Computed values

| compound | theory | remark | result |
|---|---|---|---|
| isolated Pt atom adsorbed on 1L-MoS2 at +1.5% biaxial strain | transition-state theory on HSE06//r²SCAN+rVV10 with r²SCAN+rVV10's prefactor | the same calculation in r2SCAN+rVV10 missed its lab check on barriers | rate per path of hopping in the easiest direction (25 °C) 15 s⁻¹; rate per path of hopping in the easiest direction (100 °C) 2700 s⁻¹; rate per path of hopping in the easiest direction (250 °C) 1.1e+06 s⁻¹; rate per path of hopping in the easiest direction (400 °C) 2.9e+07 s⁻¹ |
| single titanium atom on the (100) face of tungsten | transition-state theory on r²SCAN+rVV10 | this method missed its lab check on barriers; the slab's magnetism may be an artefact | rate per path of hopping in the easiest direction (25 °C) 1.4e-06 s⁻¹; rate per path of hopping in the easiest direction (100 °C) 0.0077 s⁻¹; rate per path of hopping in the easiest direction (250 °C) 140 s⁻¹; rate per path of hopping in the easiest direction (400 °C) 33000 s⁻¹ |
| individual Re atom on an uncovered AlN(10-10) substrate | transition-state theory on HSE06//r²SCAN+rVV10 with r²SCAN+rVV10's prefactor | the same calculation in r2SCAN+rVV10 missed its lab check on barriers; assumes that the spin changes freely along the path; functionals disagree on its spin | rate per path of hopping in the easiest direction (25 °C) 4.5e+08 s⁻¹; rate per path of hopping in the easiest direction (100 °C) 2.4e+09 s⁻¹; rate per path of hopping in the easiest direction (250 °C) 1.7e+10 s⁻¹; rate per path of hopping in the easiest direction (400 °C) 4.9e+10 s⁻¹ |
| a single W adatom on Ti(0001) under 1.5% of biaxial compression | transition-state theory on r²SCAN+rVV10 with PBEsol's prefactor | not checked against measurements; functionals disagree on its spin; only a scale, as the barrier is under 3 kT | rate per path of hopping in the easiest direction (25 °C) 1.7e+11 s⁻¹; rate per path of hopping in the easiest direction (100 °C) 2.7e+11 s⁻¹; rate per path of hopping in the easiest direction (250 °C) 4.4e+11 s⁻¹; rate per path of hopping in the easiest direction (400 °C) 5.9e+11 s⁻¹ |
| single gold atom on the (110) face of iridium | transition-state theory on PBEsol | the same calculation in r2SCAN+rVV10 missed its lab check on barriers | rate per path of hopping in the easiest direction (25 °C) 130 s⁻¹; rate per path of hopping in the easiest direction (100 °C) 14000 s⁻¹; rate per path of hopping in the easiest direction (250 °C) 3e+06 s⁻¹; rate per path of hopping in the easiest direction (400 °C) 5.8e+07 s⁻¹ |
| a single Na adatom on bare θ-TaN(0001), ending in Ta | transition-state theory on RPBE with rev-vdW-DF2's prefactor | the same calculation in r2SCAN+rVV10 missed its lab check on barriers; only a scale, as the barrier is under 3 kT | rate per path of hopping in the easiest direction (25 °C) 7.6e+11 s⁻¹; rate per path of hopping in the easiest direction (100 °C) 9e+11 s⁻¹; rate per path of hopping in the easiest direction (250 °C) 1.1e+12 s⁻¹; rate per path of hopping in the easiest direction (400 °C) 1.2e+12 s⁻¹ |
| single vanadium atom on the (110) face of copper | transition-state theory on r²SCAN+rVV10 | this method missed its lab check on barriers; the adatom is metastable, as it's lower once it enters or rearranges the surface | rate per path of hopping in the easiest direction (25 °C) 4.5e+09 s⁻¹; rate per path of hopping in the easiest direction (100 °C) 1.6e+10 s⁻¹; rate per path of hopping in the easiest direction (250 °C) 6.6e+10 s⁻¹ |
| one Mn adatom on Si(111):F (one F on each surface Si) | transition-state theory on r²SCAN+rVV10 | this method missed its lab check on barriers; functionals disagree on its spin; an idealized termination; only a scale, as the barrier is under 3 kT | rate per path of hopping in the easiest direction (400 °C) 1.1e+11 s⁻¹ |
| a single Pt adatom on Au(100) | transition-state theory on r²SCAN+rVV10 | this method missed its lab check on barriers | rate per path of hopping in the easiest direction (25 °C) 9.4e-10 s⁻¹; rate per path of hopping in the easiest direction (100 °C) 1.9e-05 s⁻¹; rate per path of hopping in the easiest direction (250 °C) 1.5 s⁻¹; rate per path of hopping in the easiest direction (400 °C) 800 s⁻¹ |
| isolated Cl adatom on the clean, W-terminated WC(0001) surface | transition-state theory on r²SCAN+rVV10 | this method missed its lab check on barriers | rate per path of hopping in the easiest direction (25 °C) 0.65 s⁻¹; rate per path of hopping in the easiest direction (100 °C) 270 s⁻¹; rate per path of hopping in the easiest direction (250 °C) 260000 s⁻¹; rate per path of hopping in the easiest direction (400 °C) 1.2e+07 s⁻¹ |
| one Au adatom on strained Rh(111) (εxx = εyy = +1.5%) | transition-state theory on RPBE with PBEsol's prefactor | not checked against measurements | rate per path of hopping in the easiest direction (25 °C) 1.5e+10 s⁻¹; rate per path of hopping in the easiest direction (100 °C) 3.6e+10 s⁻¹ |
| single Na adatom on TiN(111) with 1 ML of O occupying the sites of the next N layer | transition-state theory on r²SCAN+rVV10 | this method missed its lab check on barriers; an idealized termination; only a scale, as the barrier is under 3 kT | rate per path of hopping in the easiest direction (400 °C) 2.7e+11 s⁻¹ |
| a single Ge adatom on monolayer MoTe2 | transition-state theory on HSE06//r²SCAN+rVV10 with r²SCAN+rVV10's prefactor | the same calculation in r2SCAN+rVV10 missed its lab check on barriers; functionals disagree on its spin | rate per path of hopping in the easiest direction (25 °C) 4.7e+09 s⁻¹; rate per path of hopping in the easiest direction (100 °C) 1.1e+10 s⁻¹ |
| single phosphorus atom on the (100) face of platinum | transition-state theory on RPBE with r²SCAN+rVV10's prefactor | the same calculation in r2SCAN+rVV10 missed its lab check on barriers | rate per path of hopping in the easiest direction (25 °C) 2.8e-09 s⁻¹; rate per path of hopping in the easiest direction (100 °C) 5.3e-05 s⁻¹; rate per path of hopping in the easiest direction (250 °C) 3.9 s⁻¹; rate per path of hopping in the easiest direction (400 °C) 2000 s⁻¹ |
| single Mg adatom supported on a WSe2 monolayer sheet | transition-state theory on r²SCAN+rVV10 | this method missed its lab check on barriers; only a scale, as the barrier is under 3 kT | rate per path of hopping in the easiest direction (25 °C) 9.2e+11 s⁻¹; rate per path of hopping in the easiest direction (100 °C) 1.2e+12 s⁻¹; rate per path of hopping in the easiest direction (250 °C) 1.7e+12 s⁻¹; rate per path of hopping in the easiest direction (400 °C) 2e+12 s⁻¹ |
| a single Ir adatom on Co(0001) under 3% of biaxial compression | transition-state theory on r²SCAN+rVV10 with RPBE's prefactor | not checked against measurements; only a scale, as the barrier is under 3 kT | rate per path of hopping in the easiest direction (25 °C) 9.9e+11 s⁻¹; rate per path of hopping in the easiest direction (100 °C) 1.1e+12 s⁻¹; rate per path of hopping in the easiest direction (250 °C) 1.3e+12 s⁻¹; rate per path of hopping in the easiest direction (400 °C) 1.4e+12 s⁻¹ |
| single copper atom on the (111) face of aluminum | transition-state theory on RPBE with r²SCAN+rVV10's prefactor | the same calculation in r2SCAN+rVV10 missed its lab check on barriers; only a scale, as the barrier is under 3 kT | rate per path of hopping in the easiest direction (25 °C) 4.8e+11 s⁻¹; rate per path of hopping in the easiest direction (100 °C) 6.7e+11 s⁻¹; rate per path of hopping in the easiest direction (250 °C) 9.8e+11 s⁻¹; rate per path of hopping in the easiest direction (400 °C) 1.2e+12 s⁻¹ |
| a single Mg adatom on Nb(110) | transition-state theory on r²SCAN+rVV10 | this method missed its lab check on barriers; only a scale, as the barrier is under 3 kT | rate per path of hopping in the easiest direction (25 °C) 1e+11 s⁻¹; rate per path of hopping in the easiest direction (100 °C) 1.8e+11 s⁻¹; rate per path of hopping in the easiest direction (250 °C) 3.3e+11 s⁻¹; rate per path of hopping in the easiest direction (400 °C) 4.6e+11 s⁻¹ |
| single iridium atom on the (110) face of vanadium | transition-state theory on PBEsol | the same calculation in r2SCAN+rVV10 missed its lab check on barriers | rate per path of hopping in the easiest direction (25 °C) 11000 s⁻¹; rate per path of hopping in the easiest direction (100 °C) 460000 s⁻¹; rate per path of hopping in the easiest direction (250 °C) 3.3e+07 s⁻¹; rate per path of hopping in the easiest direction (400 °C) 3.6e+08 s⁻¹ |
| single nitrogen atom on the (100) face of molybdenum | transition-state theory on r²SCAN+rVV10 with PBEsol's prefactor | this method missed its lab check on barriers; probably depends on the cell's size; the slab's magnetism may be an artefact | rate per path of hopping in the easiest direction (25 °C) 6e-07 s⁻¹; rate per path of hopping in the easiest direction (100 °C) 0.0042 s⁻¹; rate per path of hopping in the easiest direction (250 °C) 100 s⁻¹; rate per path of hopping in the easiest direction (400 °C) 27000 s⁻¹ |
| a single Zn adatom on Re(0001) | transition-state theory on RPBE with r²SCAN+rVV10's prefactor | the same calculation in r2SCAN+rVV10 missed its lab check on barriers; only a scale, as the barrier is under 3 kT | rate per path of hopping in the easiest direction (250 °C) 1.9e+11 s⁻¹; rate per path of hopping in the easiest direction (400 °C) 3.2e+11 s⁻¹ |
| single Co adatom on Ru(0001) with 0.25 ML Cr substituted into the top layer | transition-state theory on r²SCAN+rVV10 with PBEsol's prefactor | not checked against measurements; the added element's arrangement is assumed | rate per path of hopping in the easiest direction (25 °C) 34000 s⁻¹; rate per path of hopping in the easiest direction (100 °C) 1.3e+06 s⁻¹; rate per path of hopping in the easiest direction (250 °C) 8.6e+07 s⁻¹; rate per path of hopping in the easiest direction (400 °C) 8.7e+08 s⁻¹ |
| isolated Au adatom on strained Ag(111) (in-plane εxx = εyy = −1.5%) | transition-state theory on r²SCAN+rVV10 | not checked against measurements; only a scale, as the barrier is under 3 kT | rate per path of hopping in the easiest direction (25 °C) 7.5e+10 s⁻¹; rate per path of hopping in the easiest direction (100 °C) 1.3e+11 s⁻¹; rate per path of hopping in the easiest direction (250 °C) 2.4e+11 s⁻¹; rate per path of hopping in the easiest direction (400 °C) 3.4e+11 s⁻¹ |
| a single Sb adatom on Hf(0001) | transition-state theory on RPBE with PBEsol's prefactor | the same calculation in r2SCAN+rVV10 missed its lab check on barriers; the slab's magnetism may be an artefact; only a scale, as the barrier is under 3 kT | rate per path of hopping in the easiest direction (250 °C) 8.9e+10 s⁻¹; rate per path of hopping in the easiest direction (400 °C) 1.6e+11 s⁻¹ |